Computed values

KSnP [P63mc]
functional: DFT-PBE
E_f: -0.4 eV/atom

Lu3Y2P4 [P-3m1]
functional: DFT-PBE
net spin moment: 0.1 Bohr magnetons per atom

Zn6Cu6Ir3Sc2 [No. 139]
functional: DFT-r2SCAN
net spin moment: 0.0 Bohr magnetons per atom

Cs2NaGdP2 [Ibam]
functional: DFT-r2SCAN
net spin moment: 1.2 Bohr magnetons per atom

Mn2KF6 [No. 225]
functional: r2SCAN+U
atomic volume: 14 Å³ per atom

RuReP [No. 189]
functional: DFT-r2SCAN
incompressibility: 295 GPa

Mn6ScSi6 [No. 191]
functional: DFT-r2SCAN
net spin moment: 0.0 Bohr magnetons per atom

Sr2MnP3O11 [No. 14]
functional: r2SCAN+U
E_f: -2.9 eV/atom